We ran r²SCAN+rVV10 on a surface Hf atom (bonded to 5 O, and to Cl of the adsorbate; 0.7 Å below the adsorbate-free surface's top heavy atom) beside the adsorbed product of the step SiCl3* → SiCl2* + Cl* (earlier: Si2Cl6 dissociates at its bond to SiCl3; SiCl3 = trichlorosilyl) on bare (-111) surface of monoclinic HfO2 (θ = 0.76 nm⁻²) (remark: the product may have lower forms) and found that its min. Hf-O bond distance is 1.91 Å, its distance from Hf to its farthest bonded O neighbor is 2.33 Å and its r(Hf_surf–Cl_ads) is 2.93 Å.